Calculations on CoTi(SO4)3 (Cc) with r²SCAN+U yield a d ln M/d ln V of -0.02 and an inverse volume compressibility of 57.6 GPa.
With r2SCAN, we obtain for GdAl$_3$ (R$\bar{3}$m, rhombohedral) a d ln M/d ln V of 0.04 and an inverse volume compressibility of 72.1 GPa.